DFT results

Q: What does r2SCAN meta-GGA give for PdMn2Cr [Cmcm, orthorhombic]?
A: The calculated band-gap energy is 0.00 eV.

Task: estimate the r2SCAN meta-GGA result for Mg2Ag2SiO5 [Ama2, orthorhombic].
Answer: mean atomic volume 12.7 A^3/atom

Task: estimate the G0W0@HSE06 with spin-orbit coupling result for SnPbCa2Sr4O2 [Cmmm, orthorhombic] (start: HSE06).
Answer: classification margin from one-shot GW 0.27 eV, signed inversion gap at the G0W0 level (negative when bands are inverted) -0.27 eV and lasting inversion energy E_inv at the G_0W_0 level -0.27 eV

Task: estimate the PBEsol+DMFT at 600 K with a fixed double counting, paramagnetic result for Zn2V [P6/mmm, hexagonal].
Answer: DMFT bandgap E_g in the PM phase 0.0 eV, maximum DMFT instantaneous local moment √⟨m_z²⟩ 2.96 μ_B and largest screened local moment along one axis from paramagnetic DMFT 2.44 μ_B

Q: What does r²SCAN+U+rVV10 give for NiBi2O5 [P-1, triclinic]?
A: The net magnetic moment μ is 0.00 μ_B/atom.

Task: estimate the r²SCAN+rVV10 result for Ir2TiO7 [P21, monoclinic].
Answer: net magnetic moment μ 0.00 μ_B/atom

Q: What does r2SCAN meta-GGA give for SiNF [Pca21]?
A: The mean atomic volume is 12.0 A^3/atom.

Task: estimate the r2SCAN meta-GGA result for Zr2CrB2 [P4/mbm].
Answer: largest site-resolved magnetic moment 2.18 μ_B, magnetization 0.00 T, absolute DOS spin polarization at E_F 0.00 % and E(lowest non-FM order) − E(FM) -62.3 meV per magnetic atom

Task: estimate the r2SCAN meta-GGA result for the (100) InCo2Ti2 surface [P4/mbm, tetragonal].
Answer: E_vac − E_F 3.87 eV

Q: What does r2SCAN meta-GGA give for hexagonal Laves phase Be2Fe?
A: The E_form is -0.23 eV atom⁻¹.

Task: estimate the r2SCAN meta-GGA result for ZnCoB [P-1, triclinic].
Answer: largest site-resolved magnetic moment 0.92 μ_B, magnetization 0.00 T, absolute DOS spin polarization at E_F 0.00 % and E(lowest non-FM order) − E(FM) -6 meV per magnetic atom

Task: estimate the HSE06 hybrid DFT result for Ca2Ag2Cs4F11 [P4mm, tetragonal].
Answer: calculated band-gap energy 1.90 eV